DFT results

triclinic NiCa2SbO6 (P-1, triclinic)
functional: r²SCAN+U
remark: the magnetic order is undecided
maximum local moment m_max: 1.10 μ_B
spontaneous magnetization: 0.10 T
lowest energy among non-FM spin configurations, referenced to FM: 1 meV per magnetic atom

hexagonal Ta2Ti7 (P-62m, hexagonal)
functional: r2SCAN
calculated density: 7.40 g/cm3
cohesive energy: 5.35 eV/atom

In2TeS (Cm)
functional: r²SCAN+rVV10
bulk modulus K: 23 GPa

Y3GaO6 (Cmc21)
functional: HSE06
volume: 13.2 Å³/atom

rhombohedral Hf2SiTe2 (R3m, rhombohedral)
functional: r²SCAN+rVV10
calculated bandgap: 0.00 eV

tetragonal CdRb2Br2F2 (I4/mmm, tetragonal)
functional: r²SCAN+rVV10
calculated density: 4.62 g/cm3
decomposition energy ΔEd (compound minus competing phases): -9 meV atom⁻¹
cohesive energy: 3.34 eV/atom

cubic AuEuSrAs (F-43m, cubic)
functional: PBE
net magnetic moment μ: 1.75 Bohr magnetons per atom

trigonal PdNiCs2Cl6 (P-3m1, trigonal)
functional: r²SCAN+U
calculated density: 4.08 g/cm3